DFT results

1. a-InGaZnO4 obtained at a quenching rate of 270 K ps⁻¹, O atom (bonded to 1 In, 1 Ga and 1 Zn at 1.80 to 2.12 Å), quenched sample no. 2, free of defects: HSE06 on r2SCAN geometries (remark: such values missed their lab check; a learned potential made the glass) quadrupole coupling C_Q of ¹⁷O 5.17 MHz
2. amorphous indium gallium zinc oxide with an atomic ratio of In:Ga:Zn = 2:1:1, O atom (bonded to 1 In, 1 Ga and 1 Zn; 3.36 Å from the defect) at an O vacancy (charge 0; the missing O was bonded to 1 Ga and 2 Zn; nearest metals Ga at 1.6 Å, Zn at 1.6 Å, Zn at 2.8 Å, Zn at 3.0 Å and Zn at 3.3 Å): LAK on r2SCAN geometries (remark: such values missed their lab check; a learned potential made the glass) quadrupole coupling C_Q of ¹⁷O -3.24 MHz
3. amorphous In-Zn mixed oxide with a molar In-to-Zn ratio of 1:3, O atom (bonded to 1 In and 3 Zn; 2.63 Å from the defect) at an O vacancy (charge 0; the missing O was bonded to 1 In and 3 Zn; nearest metals Zn at 1.7 Å, Zn at 1.9 Å, In at 2.2 Å, Zn at 2.4 Å and Zn at 3.1 Å): LAK on r2SCAN geometries (remark: such values missed their lab check; a learned potential made the glass; it may ionize in a larger cell) quadrupole coupling C_Q of ¹⁷O 4.57 MHz
4. amorphous In-Zn mixed oxide with a molar In-to-Zn ratio of 1:2, O atom (bonded to 2 In and 2 Zn; 3.24 Å from the defect) at interstitial H (charge -1; as a hydroxyl; nearest metals Zn at 2.4 Å, In at 2.4 Å, In at 2.8 Å, Zn at 3.0 Å and In at 3.0 Å): DFT (r2SCAN) (remark: such values missed their lab check; a learned potential made the glass; it may ionize in a larger cell; metals trap two of the electrons, and in HSE06 such forms are almost never as stable as charge +1) quadrupole coupling C_Q of ¹⁷O 2.05 MHz, field-gradient asymmetry η 0.77
5. amorphous indium gallium zinc oxide with an atomic ratio of In:Ga:Zn = 2:1:3, O atom (bonded to 2 In and 2 Zn at 1.91 to 2.36 Å), quenched sample no. 1, free of defects: HSE06 on r2SCAN geometries (remark: such values missed their lab check; a learned potential made the glass; the sign means little, as η is near 1) quadrupole coupling C_Q of ¹⁷O -2.10 MHz
6. amorphous In-Ga mixed oxide with a molar In-to-Ga ratio of 1:1, O atom (bonded to 2 In and 1 Ga at 1.84 to 2.10 Å), quenched sample no. 3, free of defects: HSE06 on r2SCAN geometries (remark: such values missed their lab check; a learned potential made the glass) quadrupole coupling C_Q of ¹⁷O 5.54 MHz
7. amorphous indium gallium zinc oxide with an atomic ratio of In:Ga:Zn = 1:2:1, O atom (bonded to 2 Ga and 1 Zn at 1.84 to 1.95 Å), quenched sample no. 1, free of defects: LAK on r2SCAN geometries (remark: such values missed their lab check; a learned potential made the glass) quadrupole coupling C_Q of ¹⁷O 4.60 MHz
8. amorphous Ga-Zn oxide (Ga:Zn = 1:2), O atom (bonded to 4 Zn at 1.94 to 2.00 Å) (the higher in coupling of 2 such), defect-free, quenched sample 2: DFT (r2SCAN) (remark: such values missed their lab check; a learned potential made the glass) quadrupole coupling C_Q of ¹⁷O 1.88 MHz, field-gradient asymmetry η 0.68
9. am-Ga2O3, O atom (bonded to 3 Ga; 3.39 Å from the defect) at interstitial H (charge +1; as a hydroxyl; nearest metals Ga at 2.4 Å, Ga at 2.5 Å, Ga at 2.6 Å, Ga at 2.7 Å and Ga at 3.2 Å): HSE06 on r2SCAN geometries (remark: such values missed their lab check; a learned potential made the glass) quadrupole coupling C_Q of ¹⁷O 4.69 MHz
10. amorphous In-Ga-Zn oxide (In:Ga:Zn = 1:1:2), O atom (bonded to 1 In, 1 Ga and 2 Zn at 1.90 to 2.30 Å), defect-free, quenched sample 6: r2SCAN with semicore states (remark: such values missed their lab check; a learned potential made the glass) quadrupole coupling C_Q of ¹⁷O 4.05 MHz
11. am-In2O3, O atom (bonded to 3 In; 3.83 Å from the defect) at interstitial H (charge -1; as a hydroxyl; nearest metals In at 2.6 Å, In at 2.7 Å, In at 2.8 Å, In at 2.9 Å and In at 2.9 Å): HSE06 on r2SCAN geometries (remark: such values missed their lab check; a learned potential made the glass; it may ionize in a larger cell; metals trap two of the electrons, and in HSE06 such forms are almost never as stable as charge +1; includes a lasting rearrangement of the glass) quadrupole coupling C_Q of ¹⁷O 5.23 MHz
12. amorphous indium gallium zinc oxide with an atomic ratio of In:Ga:Zn = 1:3:6, O atom (bonded to 2 Ga and 1 Zn; 3.97 Å from the defect) at interstitial H (charge +1; as a hydroxyl; nearest metals Zn at 2.4 Å, Zn at 2.5 Å, Zn at 2.6 Å, Zn at 2.8 Å and Zn at 2.9 Å): HSE06 on r2SCAN geometries (remark: such values missed their lab check; a learned potential made the glass; includes a lasting rearrangement of the glass) quadrupole coupling C_Q of ¹⁷O 5.17 MHz
13. amorphous indium gallium zinc oxide with an atomic ratio of In:Ga:Zn = 5:1:3, O atom (neighbours Zn at 2.00 Å (which has 4 O), In at 2.17 Å (6 O), In at 2.17 Å (5 O), In at 2.20 Å (5 O); 2.75 Å from the defect) at an O vacancy (charge +2; the missing O was bonded to 3 In and 1 Zn; nearest metals In at 2.3 Å, In at 2.3 Å, Zn at 2.6 Å, In at 2.6 Å and In at 3.7 Å): DFT (r2SCAN) (remark: such values missed their lab check; a learned potential made the glass) quadrupole coupling C_Q of ¹⁷O -1.84 MHz, field-gradient asymmetry η 0.48
14. amorphous indium gallium zinc oxide with an atomic ratio of In:Ga:Zn = 1:3:2, O atom (bonded to 1 In, 1 Ga and 1 Zn; 2.99 Å from the defect) at an O vacancy (charge 0; the missing O was bonded to 2 In, 1 Ga and 1 Zn; nearest metals In at 1.4 Å, Ga at 1.6 Å, In at 2.5 Å, Zn at 2.6 Å and Ga at 3.7 Å): DFT (r2SCAN) (remark: such values missed their lab check; a learned potential made the glass) quadrupole coupling C_Q of ¹⁷O 5.39 MHz, field-gradient asymmetry η 0.08